First-principles data

| Formula | Symmetry | Theory | Average DOS within approximately ±0.4 eV of the Fermi level [states/eV per atom] |
|---|---|---|---|
| TiSc2N3 | I4/mmm, #139 | rev-vdW-DF2 | 0.239 |